Within r2SCANh, Mg8V5O16 in P1 is found to have a r2SCANh band gap of 1.38 eV and a r²SCANh direct–fundamental gap difference of 0.00 eV.
Within r2SCANh, CrTiSbO6 in P42nm is found to have a r2SCANh band gap of 2.84 eV and a r²SCANh direct–fundamental gap difference of 0.00 eV.
TlFeO3 in Pnma was studied in r2SCANh, where its r2SCANh band gap equals 1.24 eV and its r²SCANh direct–fundamental gap difference equals 0.40 eV.
LiMnAlF6 in P321 was studied in r2SCANh, where its r2SCANh band gap equals 5.83 eV and its r²SCANh direct–fundamental gap difference equals 0.00 eV.